- dried a-SiO2 with strained, exposed Si atoms and 1.4 free OH groups per nm², F atom (bonded to C; one of 3 alike) of intact adsorbed CF3COOH, at a coverage of 0.69/nm²: PBEsol ΔSCF on r2SCAN+rVV10 geometries (remark: not checked against measurements; one small patch, and a learned potential made the glass; the surface is metastable, as it has a lower form; at best metastable, as a reacted form is lower) core-level F 1s binding-energy shift (relative to F bonded to C in gaseous CF3COOH) 0.66 eV
- gaseous SiF3(NCO), name: trifluoro(isocyanato)silane: ωB97M-V without VV10//ωB97X-D3(BJ) (remark: not checked against measurements) mean static electronic polarizability 6.27 Å³
- the gas-phase ion-pair formation e⁻ + dmap → (CH3)2NCH2CHCH3⁺ (rearranged) + O⁻ + e⁻, parent molecule: 1-dimethylamino-2-propoxyl radical: B2GP-PLYP-D3(BJ)//ωB97X-D3(BJ) (remark: not checked against measurements) thermochemical threshold energy at 0 K 7.20 eV
- gas-phase dissociative ionization e⁻ + AlMe2(OiPr) → AlMe2 + OiPr⁺ (rearranged) + 2 e⁻: B2GP-PLYP-D3(BJ)//ωB97X-D3(BJ) (remark: not checked against measurements) thermochemical threshold energy at 0 K 10.70 eV
- HfO2 (P42/nmc), interstitial Ni: HSE06 (remark: a lower state may be missing; this method missed its lab check on levels) zero phonon line (hole capture at charge +1) 3.66 eV, relaxation energy (hole capture at charge +1) 1.48 eV, mean phonon energy (hole capture at charge +1) 51 meV, lower bound on the Huang Rhys factor (hole capture at charge +1) 29.2, classical barrier to nonradiative capture (hole capture at charge +1) 0.81 eV, emission peak if radiative (hole capture at charge +1) 2.18 eV
- the gas-phase reaction AlMe2(OEt) → AlHMe2 + MeCHO: CCSD(T)//PBE0-D3(BJ) (remark: not checked against measurements) reaction enthalpy at 298 K 204.3 kJ/mol
- NH2/NH-terminated amorphous Si3N4 (4.3 NH2/nm², 4.3 NH/nm²), reaction N-H* + HfCl4 → N-HfCl3* + HCl at a full inhibitor layer of 1,2,4-triazole (bound by triazole + NH2* → C2H2N3* + NH3; 3.4 per nm²), less one molecule per cell,, surface cell area 1.16 nm², p = 10 Pa: transition-state theory on rev-vdW-DF2//r2SCAN+rVV10 (remark: not checked against measurements; an unconfirmed saddle; its edge-sharing tetrahedra may be unusually reactive; one patch of a glass that a learned potential made; the slab has a lower form; with estimated vibrations) log10 of the net rate per site in s⁻¹, ignoring competing reactions (150 °C) -14.9, log10 of the net rate per site in s⁻¹, ignoring competing reactions (250 °C) -9.7, log10 of the net rate per site in s⁻¹, ignoring competing reactions (350 °C) -6.1
- melt-quenched amorphous InGaZnO4 (quench rate 3 K/ps), O atom (bonded to 2 In and 1 Zn; 3.17 Å from the defect) at interstitial H (charge +1; as a hydroxyl; nearest metals Zn at 2.5 Å, In at 2.6 Å, Ga at 2.9 Å, Zn at 2.9 Å and Zn at 3.1 Å): LAK on r2SCAN geometries (remark: such values missed their lab check; a learned potential made the glass; includes a lasting rearrangement of the glass) quadrupole coupling C_Q of ¹⁷O 4.39 MHz
- reaction CH3N(CH3)CH2C(CH2)O* + O* → CH3N(CH3)CHC(CH2)O* + OH* on the Cu(111) surface: harmonic transition-state theory on rev-vdW-DF2 (remark: this method missed its lab check on barriers) log10 of the forward rate constant in s⁻¹ (200 °C, per site at unit coverages) 7.2, log10 of the forward rate constant in s⁻¹ (300 °C, per site at unit coverages) 8.3, log10 of the forward rate constant in s⁻¹ (400 °C, per site at unit coverages) 9.0, log10 of the backward rate constant in s⁻¹ (300 °C, per site at unit coverages) 5.2
- the 180° domain wall on (010) in polar orthorhombic (Pca21) Hf0.944Ce0.056O2, with the tetragonal pattern kept and the polar layers in register, one random arrangement of 216 sites: PBEsol on r2SCAN+rVV10 geometries (remark: not checked against measurements) wall energy 374 mJ/m², mean barrier for the wall to move one step, held flat (with oxygen staying in its cation tetrahedron) 62 mJ/m²
- CH3CHCH2* → CH3CHCH* + H* on Ru(10-15): harmonic transition-state theory on rev-vdW-DF2 (remark: this method missed its lab check on barriers) log10 of the forward rate constant in s⁻¹ (200 °C) 8.5, log10 of the forward rate constant in s⁻¹ (300 °C) 9.3, log10 of the forward rate constant in s⁻¹ (400 °C) 9.9, log10 of the backward rate constant in s⁻¹ (300 °C, per site at unit coverages) 7.9, log10 of the reaction probability per collision from the gas (300 °C) 0.0
- gas-phase dissociative ionization e⁻ + AlCl3(NMe3) → AlCl2(NMe3)⁺ + Cl + 2 e⁻: ωB97M-V//ωB97X-D3(BJ) (remark: not checked against measurements) thermochemical threshold energy at 0 K 11.19 eV
- wurtzite AlN with 4.17% In and 4.17% Y on the cation sublattice, unstressed single-domain crystal, disorder represented by a single Al44In2Y2N48 quasirandom cell: PBEsol (remark: the same calculation in r2SCAN+rVV10 missed its lab check) piezoelectric constant d33 7.1 pm/V, piezoelectric constant d31 -3.0 pm/V, piezoelectric constant d15 -3.6 pm/V, piezoelectric constant d33,f of a clamped film (along c) 5.05 pm/V
- amorphous indium-gallium oxide (1:1 In:Ga), O atom (neighbours Ga at 1.84 Å (which has 4 O), In at 2.05 Å (3 O), In at 2.19 Å (5 O); 1.9 Å from the defect) at an O vacancy holding one H (charge 0; as H on metal; the missing O was bonded to 3 In and 1 Ga; nearest metals In at 1.6 Å, Ga at 2.2 Å, In at 2.3 Å, In at 3.3 Å and Ga at 3.6 Å): HSE06 on r2SCAN geometries (remark: not checked against measurements; a learned potential made the glass; this form is never the stable one in HSE06) isotropic ¹⁷O hyperfine coupling -35.5 MHz, principal ¹⁷O hyperfine value (smallest in size) -20.8 MHz, principal ¹⁷O hyperfine value (middle in size) -21.2 MHz, principal ¹⁷O hyperfine value (largest in size) -64.4 MHz
- vacant O site near the interface of amorphous Al2O3 on bixbyite-phase In2O3(001), 2.4 Å into the bixbyite In2O3 from interface 1, total charge +1, reaction: H in the O vacancy → the vacancy + H on a nearby anion: r2SCAN + transition-state theory with a kT/h prefactor (remark: one path at one site in one model; the products have a lower arrangement; not checked against measurements) log10 of the zero-point-corrected reverse rate per second (at 125 °C) 6.3, log10 of the zero-point-corrected reverse rate per second (at 400 °C) 9.2
- S/Ni(100) with 16.7 S atoms nm⁻² adsorbed on the originally clean surface, reaction S(g) → S(surface), lateral cell area of 0.96 nm²: r2SCAN+rVV10 (remark: this method missed its lab check; a rebuilt layer, which a real surface needn't reach; its electronic state is in doubt) mean reaction energy (from zero up to this coverage) -4.77 eV